| Formula | Space group | Functional | Electron effective mass [electron masses] |
|---|---|---|---|
| Al₅N₂As₃ | I-4m2 | HSE06 | 0.34 |
| KTlCu4Nb2S8 | Pm | LDA | 0.82 |